Simulation summary

chalcopyrite CdSnAs2 (I-42d), uniaxial strain ε = +2% along [100]; MACE-MPA-0 (machine-learned potential); total energy per atom referenced to zero strain 0.953 meV atom⁻¹; axial stress under uniaxial loading (tensile positive) 0.532 GPa
CoPt7 (Fm-3m), +2% biaxial strain in the (001) plane, other dimensions held; MEAM (force field); total energy per atom referenced to zero strain 19.38 meV atom⁻¹; average in-plane stress (σxx + σyy)/2 (tensile > 0) 9.971 GPa
rhombohedral Bi8Te3 (R-3m), (0001) in-plane biaxial strain of -1.5%; r2SCAN meta-GGA; total energy per atom referenced to zero strain 3.258 meV atom⁻¹; average in-plane stress (σxx + σyy)/2 (tensile > 0) -0.959 GPa
Mg6Pd2AlGa (Pmm2), -0.5% uniaxial strain along [010]; HSE06 hybrid DFT (remark: doubtful); total energy per atom referenced to zero strain 0.197 meV atom⁻¹
orthorhombic CsPrCdSe3 (Cmcm), under biaxial strain of -3% in the (001) plane, other dimensions fixed; DFT (PBEsol) (remark: doubtful); total energy per atom referenced to zero strain 10.67 meV atom⁻¹
tetragonal TiNbN2 (P4/mmm), (001) in-plane biaxial strain of -1.6%; PET-MAD-S 1.6 (machine-learned potential); total energy per atom referenced to zero strain 10.99 meV atom⁻¹; average in-plane stress (σxx + σyy)/2 (tensile > 0) -11.26 GPa
tetragonal In7P5As2 (I-4m2), under biaxial strain of +4.5% in the (100) plane, other dimensions fixed; GFN1-xTB (tight binding); total energy per atom referenced to zero strain 43.76 meV atom⁻¹; average in-plane stress (σxx + σyy)/2 (tensile > 0) 5.229 GPa
trigonal CdAl2SnO6 (P-3m1), (0001) in-plane biaxial strain of -2%; rev-vdW-DF2; total energy per atom referenced to zero strain 5.689 meV atom⁻¹; average in-plane stress (σxx + σyy)/2 (tensile > 0) -4.378 GPa
trigonal Ru5RhPt2 (P3m1), uniaxial strain ε = +1.5% along [11-20]; PET-OMAD-S (machine-learned potential); total energy per atom referenced to zero strain 3.856 meV atom⁻¹; axial stress under uniaxial loading (tensile positive) 5.811 GPa
Heusler Ni2CuSn, [110]–[001] shear strain: +4.5%; PET-OMat-S (machine-learned potential); total energy per atom referenced to zero strain 7.240 meV atom⁻¹; shear stress component 3.884 GPa
tetragonal ZrTiPd2 (P4/mmm), (001) in-plane biaxial strain of -1%; SevenNet-0 (machine-learned potential); total energy per atom referenced to zero strain 0.424 meV atom⁻¹; average in-plane stress (σxx + σyy)/2 (tensile > 0) -0.399 GPa
ilmenite-type ZnTiO3 (R-3), uniaxial strain ε = -0.5% along [0001]; PET-OMat-S (machine-learned potential); total energy per atom referenced to zero strain 0.141 meV atom⁻¹; axial stress under uniaxial loading (tensile positive) -0.874 GPa
IrPtGe2Si2 (R-3m), -1.2% biaxial strain in the (0001) plane; r2SCAN meta-GGA (remark: doubtful); total energy per atom referenced to zero strain 2.874 meV atom⁻¹
rhombohedral Bi, [1-100]–[11-20] shear strain: +1.5%; r2SCAN meta-GGA; total energy per atom referenced to zero strain 0.470 meV atom⁻¹; shear stress component 0.299 GPa
TiWO5 (Amm2), -2% biaxial strain in the (010) plane; SevenNet-l3i5 (machine-learned potential); total energy per atom referenced to zero strain 16.11 meV atom⁻¹; average in-plane stress (σxx + σyy)/2 (tensile > 0) -9.947 GPa
scheelite-type BaWO4, uniaxial strain ε = -2.4% along [001]; PET-OMAD-S (machine-learned potential); total energy per atom referenced to zero strain 1.727 meV atom⁻¹; axial stress under uniaxial loading (tensile positive) -1.371 GPa
tetragonal Fe3Ir (P4/mmm), (001) in-plane biaxial strain of +2.4%; PET-OMat-S (machine-learned potential); total energy per atom referenced to zero strain 10.65 meV atom⁻¹; average in-plane stress (σxx + σyy)/2 (tensile > 0) 5.482 GPa
tetragonal NdPd2Sn2 (I4/mmm), uniaxial strain ∥ [100]: -3%, transverse dimensions constant; MACE-MPA-0 (machine-learned potential); total energy per atom referenced to zero strain 6.891 meV atom⁻¹; axial stress under uniaxial loading (tensile positive) -3.195 GPa
Au, uniaxial strain ε = -1.2% along [110]; r²SCAN+D3(BJ) (remark: doubtful: the k-mesh, or the interpolation on it, may be too coarse); total energy per atom referenced to zero strain -0.093 meV atom⁻¹; axial stress under uniaxial loading (tensile positive) -0.732 GPa
monoclinic LiH3O2 (C2/m), (001) in-plane biaxial strain of -1.5%; rev-vdW-DF2; total energy per atom referenced to zero strain 0.820 meV atom⁻¹; average in-plane stress (σxx + σyy)/2 (tensile > 0) -0.868 GPa
orthorhombic Pt2Al (Pnma), (100) in-plane biaxial strain of +0.5%; MEAM (force field); total energy per atom referenced to zero strain 0.760 meV atom⁻¹; average in-plane stress (σxx + σyy)/2 (tensile > 0) 1.726 GPa
Cu2GaAlO4 (P-3m1), +1.6% biaxial strain in the (0001) plane; PET-MAD-S 1.6 (machine-learned potential); total energy per atom referenced to zero strain 5.341 meV atom⁻¹; average in-plane stress (σxx + σyy)/2 (tensile > 0) 4.977 GPa
Cu3Au-type PtNi3, under biaxial strain of +2% in the (111) plane, other dimensions fixed; MEAM (force field); total energy per atom referenced to zero strain 13.50 meV atom⁻¹; average in-plane stress (σxx + σyy)/2 (tensile > 0) 8.526 GPa
rhombohedral In2Al3P5 (R3m), (0001) in-plane biaxial strain of +1%; PET-MAD-S 1.6 (machine-learned potential); total energy per atom referenced to zero strain 2.391 meV atom⁻¹; average in-plane stress (σxx + σyy)/2 (tensile > 0) 1.621 GPa